DFT results

ordered AlP₀.₅As₀.₅ (space group R3m, #160), (0001) plane strained biaxially by -1%; PBEsol; volume 21.3 Å³/atom
V2Sn3S8Se2 (space group P3m1), -1.5% biaxial strain in the (0001) plane; PBE+D3(BJ); volume 20.4 Å³/atom
HfIr₂NiSi₄ (space group Pm, #6); PBEsol; volume 14.8 Å³/atom
Gd₄Cu₅P₇ (space group I-42m, #121); PBE+U; volume 17.4 Å³/atom